First-principles data

[DFT (PBEsol)] AlIn2MgSn2 (Ibam): formation energy from the elements = -0.01 eV/atom
[MACE-MPA-0 (machine-learned potential)] CdSTe2Zn2 (C222): formation energy from the elements = -0.37 eV/atom